{"compound": "first transition state in the aqueous cleavage of the Si-Ge bond of SiH2(OH)-GeH3 (a cluster model of SiGe) by F⁻ with NH4⁺", "system": "3 further explicit waters, etchant at 1 mol/L, its parts already together, associative path; at this point: Si-F forms", "method": "ωB97M-V/SMD//B3LYP-D4", "WBI of the Si–Ge bond to the leaving group": 0.94, "central Si atomic charge (IAO) [e]": 0.93, "leaving-germanium IAO charge [e]": 0.15, "Wiberg bond order (WBO) of the forming silicon–fluorine bond": 0.20}
{"compound": "1st TS for Si-Ge cleavage with NH2O⁻(aq) as the etching species and the SiH2(OH)-GeH3 cluster standing in for SiGe", "system": "3 further explicit waters, etchant at 1 mol/L, associative path; at this point: Si-O forms and H transfer", "method": "ωB97M-V/SMD//B3LYP-D4", "WBI of the Si–Ge bond to the leaving group": 0.94, "central Si atomic charge (IAO) [e]": 0.90, "leaving-germanium IAO charge [e]": 0.17, "Wiberg bond order (WBO) of the forming silicon–oxygen bond": 0.15}
{"compound": "1st TS for Si-Ge cleavage with OH⁻(aq) as the etching species and the Si(GeH3)(SiH3)(OH)-GeH3 cluster standing in for SiGe", "system": "3 further explicit waters, etchant at 1 mol/L, associative path; at this point: Si-O forms", "method": "ωB97M-V/SMD//B3LYP-D4", "WBI of the Si–Ge bond to the leaving group": 0.94, "central Si atomic charge (IAO) [e]": 0.67, "leaving-germanium IAO charge [e]": 0.20, "Wiberg bond order (WBO) of the forming silicon–oxygen bond": 0.16}
{"compound": "1st TS for Si-Ge cleavage with HF2⁻(aq) as the etching species and the SiH2(GeH3)-GeH3 cluster standing in for SiGe", "system": "1 further explicit water, etchant at 1 mol/L, associative path; at this point: Si-F forms", "method": "ωB97M-V/SMD//B3LYP-D4", "WBI of the Si–Ge bond to the leaving group": 0.98, "central Si atomic charge (IAO) [e]": 0.46, "leaving-germanium IAO charge [e]": 0.21, "Wiberg bond order (WBO) of the forming silicon–fluorine bond": 0.15}
{"compound": "intermediate in the aqueous oxidation of the Si-Ge bond of SiH2(OH)-GeH3 (a cluster model of SiGe) by H2O2 with HF", "system": "3 further explicit waters, etchant at 1 mol/L, its parts already together, multistep oxidation; at this point: adduct", "method": "ωB97M-V/SMD//B3LYP-D4", "WBI of the Si–Ge bond to the leaving group": 0.96, "central Si atomic charge (IAO) [e]": 0.85, "leaving-germanium IAO charge [e]": 0.21}
{"compound": "first intermediate in the aqueous cleavage of the Si-Ge bond of Si(GeH3)2(OH)-GeH3 (a cluster model of SiGe) by F⁻ with NH4⁺", "system": "3 further explicit waters, etchant at 1 mol/L, its parts already together, associative path; at this point: adduct", "method": "ωB97M-V/SMD//B3LYP-D4", "WBI of the Si–Ge bond to the leaving group": 0.90, "central Si atomic charge (IAO) [e]": 0.90, "leaving-germanium IAO charge [e]": 0.13, "bond order (Wiberg) of the new Si–F linkage": 0.37}
{"compound": "1st TS for Si-Ge cleavage with NH2O⁻(aq) as the etching species and the SiH(OH)2-GeH3 cluster standing in for SiGe", "system": "3 further explicit waters, etchant at 1 mol/L, associative path; at this point: Si-O forms", "method": "ωB97M-V/SMD//B3LYP-D4", "WBI of the Si–Ge bond to the leaving group": 0.87, "central Si atomic charge (IAO) [e]": 1.27, "leaving-germanium IAO charge [e]": 0.11, "Wiberg bond order (WBO) of the forming silicon–oxygen bond": 0.20}
{"compound": "first intermediate in the aqueous cleavage of the Si-Ge bond of SiH-Ge at a corner of a ten-atom cage cut from silicon and capped with H, as on a (111) face, with Si elsewhere (a cluster model of SiGe) by water", "system": "3 further explicit waters, in pure water, associative path; at this point: adduct", "method": "ωB97M-V/SMD//B3LYP-D4", "WBI of the Si–Ge bond to the leaving group": 0.39, "central Si atomic charge (IAO) [e]": 0.55, "leaving-germanium IAO charge [e]": -0.27, "bond order (Wiberg) of the new Si–O linkage": 0.51}